First-principles data

- rhombohedral ZnCd3S3Te in R3m: PBEsol electron band mass 0.10 m₀
- cubic lithium orthotantalate in I-43m: HSE06 electron band mass 1.23 m₀
- RuOs2P12 in P-1: LDA electron band mass 0.49 m₀
- Ag3AsS4 in Pmn21: LDA electron band mass 0.11 m₀
- monoclinic ZnBeTe2 in Cm: HISS (remark: doubtful) electron band mass 0.37 m₀
- tetragonal ordered ZnTe0.25Se0.75 in I4mm: r2SCAN+rVV10+SOC electron band mass 0.32 m₀
- orthorhombic AgNa2Cl3 in Immm: r²SCAN electron band mass 0.40 m₀
- MgCdSn2O6 in R3: PBEsol electron band mass 0.22 m₀